First-principles data

Crystal	Space group	Functional	Result
YBi₂NiO₆	R3, No. 146	r2SCAN+U	per-atom electron population of the occupied Y(4d) states 1.2; barycentre of the filled part of the Y 4d band referenced to the valence band edge Ev -3.53 eV; per-atom electron population of the occupied Bi(6s) states 1.6; barycentre of the filled part of the Bi 6s band referenced to the valence band edge Ev -8.64 eV; per-atom electron population of the occupied Bi(6p) states 1.3; barycentre of the filled part of the Bi 6p band referenced to the valence band edge Ev -4.14 eV
CaPbCdBr6	P-31c	r2SCAN+rVV10	per-atom electron population of the occupied Pb(6s) states 2.0; barycentre of the filled part of the Pb 6s band referenced to the valence band edge Ev -6.26 eV; per-atom electron population of the occupied Pb(6p) states 1.3; per-atom electron population of the occupied Cd(4d) states 10; barycentre of the filled part of the Cd 4d band referenced to the valence band edge Ev -7.21 eV; per-atom electron population of the occupied Br(4p) states 5.6
Sn₃PSe₂	I4/mmm, No. 139	r2SCAN+rVV10	per-atom electron population of the occupied Sn(5s) states 1.8; occupied Sn 5s band center relative to the Fermi level -6.19 eV; per-atom electron population of the occupied Sn(5p) states 1.9; per-atom electron population of the occupied P(3p) states 3.7; occupied P 3p band center relative to the Fermi level -3.16 eV; per-atom electron population of the occupied Se(4p) states 4.5
K₂Ce(PO₄)₂	I4₁/amd, No. 141	r2SCAN	per-atom electron population of the occupied P(3p) states 1.0; barycentre of the filled part of the P 3p band referenced to the valence band edge Ev -4.63 eV; per-atom electron population of the occupied O(2p) states 4.9; barycentre of the filled part of the O 2p band referenced to the valence band edge Ev -2.36 eV